First-principles data

r²SCAN gives Ca3Cu4 intermetallic (Immm) a magnetization M of 0.00 Bohr magnetons per atom.

r²SCAN predicts that NbPd4Pt4 intermetallic (I4/mmm) has a magnetization M of 0.00 Bohr magnetons per atom.

r²SCAN predicts that LaCo2Ga5 (Immm) (remark: the magnetic order is undecided) has a magnetization M of 0.00 Bohr magnetons per atom.

r2SCAN+rVV10 gives the cadmium zinc sulfide Cd4ZnS5 (I-4) a magnetization M of 0.00 Bohr magnetons per atom.

r2SCAN+D4 gives the scandium titanium oxide Sc2Ti2O7 (C2/m) a magnetization M of 0.00 Bohr magnetons per atom.

r²SCAN gives CuSe6Br2 (P-1) a magnetization M of 0.00 Bohr magnetons per atom.

r2SCAN+rVV10 gives RbGaSn3 intermetallic (I4mm) a magnetization M of 0.00 Bohr magnetons per atom.

r2SCAN+rVV10 gives the yttrium ruthenium oxide Y2RuO6 (P21/c) a magnetization M of 0.00 Bohr magnetons per atom.